DFT results

β-Ga2O3 in C2/m, Ca on Ga's site next to Li on Ga's site, charge -1, on the Ga site with 4 O at 1.84 to 1.87 Å and the Ga site with 6 O at 1.94 to 2.07 Å, atom: O with 1 O at 1.50 Å, 1 Li at 1.92 Å, 1 Ga at 2.01 Å and 1 Ca at 2.36 Å, 1.9 Å from the defect / r2SCAN ΔSCF (remark: such values missed their lab check; less sure, as charge may have moved towards the hole) / core-level O 1s binding-energy shift (relative to the same site in the perfect crystal): 1.20 eV / core-level O 1s binding-energy shift (relative to the mean over O's sites in the perfect crystal): 0.98 eV / final-state (screening) part of the O 1s shift (relative to the same site in the perfect crystal): 0.06 eV
Ru(0001) (clean surface), O atom (bonded to C, and to Ru of the surface) of intact adsorbed Ru(acac)3, 0.63 nm⁻² coverage / RPBE ΔSCF on r2SCAN+rVV10 geometries (remark: not checked against measurements; partly dissociated, with a bond stretched by over 18%) / core-level O 1s binding-energy shift (relative to O bonded to 2 H in gaseous H2O, after adding the adsorbate-free surface's work function): -4.44 eV
chlorinated α-Al2O3(0001), with 5.1 terminal Cl and 5.1 bridging OH per nm², O atom (in C9H21O3Ti; bonded to C and Ti, and to Al of the surface; one of 2 alike) of the adsorbed product of the step O-H* + Ti(OiPr)4 → O-Ti(OiPr)3* + iPrOH, 0.73 nm⁻² coverage / r2SCAN ΔSCF on r2SCAN+rVV10 geometries (remark: not checked against measurements; the product may have lower forms) / core-level O 1s binding-energy shift (relative to O bonded to C and Ti in gaseous Ti(OiPr)4): 2.42 eV / initial-state part of the O 1s shift (relative to O bonded to C and Ti in gaseous Ti(OiPr)4): 3.26 eV / final-state (screening) part of the O 1s shift (relative to O bonded to C and Ti in gaseous Ti(OiPr)4): -0.84 eV
amorphous In-Ga-Zn oxide (In:Ga:Zn = 1:4:1), O atom (neighbours Ga at 1.81 Å (which has 4 O), Ga at 1.82 Å (4 O), Zn at 2.03 Å (5 O)), defect-free, quenched sample 3 / r2SCAN ΔSCF (remark: not checked against measurements; a learned potential made the glass) / core-level O 1s binding-energy shift (relative to its element's mean in the defect-free film): 0.17 eV
Al2O3 on Si(001), O atom (bonded to 3 Al at 1.79 to 1.98 Å; 2.0 Å from the defect's centre; 2.5 Å into the amorphous Al2O3 from the interface) at an O vacancy (charge +2; 3.8 Å into the amorphous Al2O3 from the interface) in a stack / PBEsol ΔSCF on HSE06 geometries (remark: atoms' shifts narrowly missed their lab check; one small model of the interface; includes a wider rearrangement of the stack; an unsure alignment; a final state kept from drawing electrons into an empty level) / core-level O 1s binding-energy shift (relative to the mean line inside the amorphous Al2O3 without the defect): 0.44 eV / initial-state part of the O 1s shift (relative to the mean line inside the amorphous Al2O3 without the defect): 0.82 eV / final-state (screening) part of the O 1s shift (relative to the mean line inside the amorphous Al2O3 without the defect): -0.38 eV
amorphous oxide of In and Ga in the atomic ratio 1:2, O atom (neighbours Ga at 1.81 Å (which has 4 O), Ga at 1.85 Å (4 O), In at 2.15 Å (6 O); 3.62 Å from the defect) at an O vacancy with one H 2.7 Å away (charge -1; as H on metal; the missing O was bonded to 1 In and 2 Ga; the metals nearest to the vacant site are Ga at 0.8 Å, In at 2.3 Å, Ga at 2.8 Å, Ga at 3.2 Å and Ga at 3.5 Å) / r2SCAN ΔSCF (remark: not checked against measurements; a learned potential made the glass; metals trap two of the electrons, and in HSE06 such forms are almost never as stable as charge +1; without the cell's charged background, about 0.2 eV higher per unit of positive charge) / core-level O 1s binding-energy shift (relative to its element's mean in the defect-free film): -0.29 eV
Mo(110) (clean surface), O atom (bonded to C and Ti) of intact adsorbed Ti(OiPr)4, 0.65 nm⁻² coverage / RPBE ΔSCF on r2SCAN+rVV10 geometries (remark: not checked against measurements; the hole is probably overscreened in this small cell; a charge-transfer final state, so the main line may lie higher) / core-level O 1s binding-energy shift (relative to O bonded to C and Ti in gaseous Ti(OiPr)4, after adding the adsorbate-free surface's work function): -0.24 eV
a-HfO2 on monolayer WSe2, O atom (bonded to 4 Hf at 2.11 to 2.27 Å; 2.6 Å from the defect's centre; 5.0 Å into the amorphous HfO2 from the interface) at an O vacancy (charge 0; 6.4 Å into the amorphous HfO2 from the interface) in a stack / r2SCAN ΔSCF on HSE06+D3(BJ) geometries (remark: atoms' shifts narrowly missed their lab check; one small model of the interface) / core-level O 1s binding-energy shift (relative to the same atom without the defect): -0.07 eV